Simulation summary

[DFT (r2SCAN)] non-crystalline InGaZnO4, O atom (bonded to 2 Ga and 1 Zn; 2.92 Å from the defect) at an O vacancy holding one H (charge -1; as H on metal; the missing O was bonded to 1 Ga and 3 Zn; nearest metals Zn at 1.8 Å, Zn at 1.9 Å, Zn at 2.0 Å, Ga at 3.0 Å and In at 3.3 Å) (remark: such values missed their lab check; a learned potential made the glass; it may ionize in a larger cell; metals trap two of the electrons, and in HSE06 such forms are almost never as stable as charge +1; the sign means little, as η is near 1): oxygen-17 quadrupolar coupling C_Q = 4.77 MHz, asymmetry ηQ of the quadrupole coupling tensor = 0.91